Compound  Case  Theory  Remark  A_iso(¹¹⁵In) [MHz]  Axial component of the ¹¹⁵In hyperfine tensor, (A∥ − a_iso)/2 [MHz]
bixbyite indium(III) oxide  Si_In–O_i pair, charge 0, spin 1/2, on the In site with 6 O at a mean 2.19 Å, about C1 symmetry, nucleus: In with 7 O at 2.09 to 2.47 Å, 2.09 Å from the atom with the most spin  HSE06 hybrid DFT  this charge is never the stable one; the isotropic part lacks core polarization  -84.6  -1.75